{"formula": "SiC(110) (F-43m)/orthorhombic GdAlO3(001) stack", "xc": "r2SCAN+rVV10", "work of separation [J/m²]": 3.65, "shortest film–substrate distance [Å]": 1.68, "interface dipole barrier [eV]": 2.02}
{"formula": "In0.625Al0.0625Ga0.3125P/AlAsP (P fraction 0.4375) heterojunction, pseudomorphic on GaAs(001)", "xc": "HSE06 + spin-orbit coupling", "conduction band discontinuity ΔEc (positive if higher in AlAs0.5625P0.4375) [eV]": -0.159, "valence band discontinuity ΔEv (positive if higher in In0.625Al0.0625Ga0.3125P) [eV]": 0.235, "calculated band gap of In0.625Al0.0625Ga0.3125P [eV]": 1.837, "calculated band gap of AlAs0.5625P0.4375 [eV]": 1.914}
{"formula": "interface between crystalline Ag3Ru and amorphous Al2O3, with 2 O/nm² at the interface", "xc": "DFT (r2SCAN)", "remark": "a learned potential made the glass; this method failed its lab check", "effective gate work function φm,eff [eV]": 5.439}
{"formula": "interface between largely disordered RuZr and amorphous HfSiO4, with 7 O/nm² at the interface", "xc": "DFT (r2SCAN)", "remark": "a learned potential made the glass", "vacuum work function of the separated metal slab [eV]": 3.884}
{"formula": "interface between crystalline Zr3TaN4 and amorphous HfO2, with 4.5 O/nm² at the interface", "xc": "DFT (r2SCAN)", "remark": "a learned potential made the glass; this method failed its lab check", "effective gate work function φm,eff [eV]": 4.302}
{"formula": "TiCu2Al contact to SiGe(001)", "xc": "r2SCAN with HSE06 band edges", "remark": "this method failed its lab check", "φBn [eV]": 0.33, "φBp [eV]": 0.70}
{"formula": "6H SiC(0001)A/cubic BP(111)B heterostructure", "xc": "r2SCAN+rVV10 with HSE06 band edges", "valence band discontinuity ΔEv (positive if higher in SiC) [eV]": -1.11, "conduction band discontinuity ΔEc (positive if higher in SiC) [eV]": -0.14}
{"formula": "K(110) in contact with NiSi(011) (MnP structure)", "xc": "r2SCAN+rVV10", "work of separation [J/m²]": 1.38, "work of adhesion Wad (at most 2γ_metal) [J/m²]": 0.26, "contact angle (CA) [degrees]": 0, "vertical distance across the interface [Å]": 1.96}
{"formula": "Pd contact to CdZnTe2(001)", "xc": "r2SCAN with HSE06 band edges", "remark": "this method failed a lab check: a barrier's change between two contacts on one III–V crystal; this method failed a lab check: a barrier's change between two nitrides or other such compounds on Si or Ge", "φBn [eV]": 0.73, "φBp [eV]": 0.75}
{"formula": "Imma Zn2SnO4(001) [spinel (100)] on I4/mmm Bi2O2Se(101)", "xc": "r2SCAN+rVV10", "work of separation [J/m²]": 0.89, "shortest film–substrate distance [Å]": 1.89, "interface dipole barrier [eV]": 0.35}
{"formula": "Ni(001) in contact with Si-terminated Mo3Si(110) (A15 structure)", "xc": "r2SCAN+rVV10", "vertical distance across the interface [Å]": 1.56}
{"formula": "I-42d AgInTe2(110) on P-1 Te3SeO8(001)", "xc": "r2SCAN+rVV10 with HSE06 band edges", "valence band discontinuity ΔEv (positive if higher in AgInTe2) [eV]": 2.48, "conduction band discontinuity ΔEc (positive if higher in AgInTe2) [eV]": -0.64}